Calculated properties

NNbTa (Cm, #8) (ε_[100] = -0.8%, uniaxial) was studied in MACE-MPA-0 (machine-learned potential), where its ΔE vs. the undeformed cell equals 0.737 meV atom⁻¹ and its uniaxial stress (+ tensile, − compressive) equals -2.149 GPa.
Within DFT (LDA), B4CrFe (P-6m2, #187) is found to have a DOS near EF (about ±0.2 eV) of 0.478 states/eV per atom.
Within DFT (LDA), rock-salt TiN (Fm-3m) (+0.8% uniaxial strain along [111]) is found to have a DOS near EF (about ±0.2 eV) of 0.396 states/eV per atom, a ⟨vF⟩ of 7.399 10⁵ m/s, a ΔE vs. the undeformed cell of 0.832 meV atom⁻¹ and a uniaxial stress (+ tensile, − compressive) of 3.586 GPa.
Within DFT (PBE), ordered Ga0.5Al0.5Sb (P3m1, #156) (remark: doubtful: the gap is so narrow that the bands may be inverted) is found to have a harmonic average of the effective mass of holes over crystal directions of 0.060 m₀.
CoFe2MnNi8 (Pmm2, #25) was studied in PET-OMat-S (machine-learned potential), where its lowest optical phonon frequency at Γ (imaginary shown as negative) equals 111.3 1/cm.
Within PET-OMat-S (machine-learned potential), RbCuCrN2 (P-4m2) (remark: without LO-TO splitting) is found to have an ω_max(Γ) of 508 1/cm.
Within DFT (r2SCAN), HgMg2O4Zn (P4mm, #99) (remark: without LO-TO splitting) is found to have an ω_max(Γ) of 582 1/cm.
Within PET-OMAD-S (machine-learned potential), ordered Mg0.5Cd0.5Te (I-42d, #122) is found to have a ΔHf of -0.60 eV per atom.